First-principles data

Task: estimate the r²SCAN result for a Zn atom (bonded to 3 O; to 4 O without the defect; 1.52 Å from the defect) at an O vacancy (charge 0; the missing O was bonded to 1 In, 1 Ga and 1 Zn; nearest metals Zn at 1.5 Å, In at 1.6 Å, Ga at 2.6 Å, Ga at 3.3 Å and In at 3.7 Å) in non-crystalline InGaZnO4 formed by cooling at 3 kelvin per picosecond (remark: such values missed their lab check; a learned potential made the glass).
Answer: ⁶⁷Zn quadrupolar coupling constant C_Q 25.9 MHz and electric field gradient asymmetry parameter 0.31

Q: What does harmonic transition-state theory on RPBE//rev-vdW-DF2 give for CH3OH(a) → CH2OH(a) + H(a) on the Mo(110) surface with a preadsorbed iodine density of 6.2 atoms/nm² (lateral cell area: 1.12 nm²)?
A: The log10 of the site-normalized backward rate constant in s⁻¹ at unit coverages, 300 °C is 5.1 and the log10 of the reactive sticking probability at 300 °C, assuming no blocking by the layer is -18.9.